DFT results

compound, symmetry, functional, remark, "energy of mixing ΔE_mix (reference states: VPdAu and VPdAg, both in space group C2/c) [meV atom⁻¹]"
monoclinic AuAgPd2V2, "C2, #5", WC, doubtful: it includes the strain energy of another functional's geometry, -5.093